First-principles data

Formula, Symmetry, Case, Theory, Zero phonon line (electron capture at charge 0) [eV], Relaxation energy (electron capture at charge 0) [eV], Mean phonon energy (electron capture at charge 0) [meV], Lower bound on the Huang Rhys factor (electron capture at charge 0), Classical barrier to nonradiative capture (electron capture at charge 0) [eV], Emission peak if radiative (electron capture at charge 0) [eV]
cubic ordered Mg₀.₇₅Cd₀.₂₅Te, #215, "cadmium-site palladium (PdCd), ordered alloy", DD-RSH-CAM, 1.97, 0.28, 25, 11.0, 2.57, 1.69